Computed values

Compound & Case & Functional & Remark & Result \\
\hline
bare, unpassivated amorphous Al$_2$O$_3$ & C atom (bonded to 3 H and Al; one of 2 alike) of intact adsorbed AlMe2Cl, at a coverage of 0.90/nm² & r2SCAN+rVV10 & one small patch, and a learned potential made the glass; at best metastable, as a reacted form is lower & min. C-H bond distance 1.09 Å; longest C–H bond length 1.10 Å; internuclear distance of the carbon-aluminum bond 1.94 Å; vertical distance above the highest heavy atom of the adsorbate-free surface 2.3 Å \\
pristine Mo(110) & C atom (in C4H10Al; bonded to 2 H, C and Al, and to Mo of the surface) of reacted AlEt3 (split into C4H10Al (on Mo) and C2H5 (on Mo)), at a coverage of 0.89/nm² & r2SCAN+rVV10 & other products may be lower & min. C-H bond distance 1.10 Å; longest C–H bond length 1.11 Å; d_C-C 1.53 Å; internuclear distance of the carbon-aluminum bond 2.09 Å; d(C–Mo_surf) 2.49 Å; vertical distance above the highest heavy atom of the adsorbate-free surface 2.6 Å \\
hydroxylated m-HfO$_2$($\bar{1}$11) with terminal and bridging OH coverages of 2.3 and 2.3 nm⁻² & C atom (in C2H5Zn; bonded to 3 H and C) of the adsorbed product of the step O-H* + ZnEt2 → O-ZnEt* + C2H6, at a coverage of 0.76/nm² & r2SCAN+rVV10 & the product may have lower forms & min. C-H bond distance 1.09 Å; longest C–H bond length 1.10 Å; d_C-C 1.54 Å; vertical distance above the highest heavy atom of the adsorbate-free surface 1.5 Å \\
pristine Ru(0001) & C atom (in CH3; bonded to 3 H, and to 3 Ru of the surface) of the adsorbed product of the step OMe* → O* + CH3* (earlier: OMe is adsorbed alone), at a coverage of 0.99/nm² & r2SCAN+rVV10 & the product may have lower forms & min. C-H bond distance 1.11 Å; longest C–H bond length 1.12 Å; closest C–Ru contact distance to the surface 2.28 Å; distance from C to the farthest surface Ru atom bonded to it 2.29 Å; vertical distance above the highest heavy atom of the adsorbate-free surface 1.7 Å \\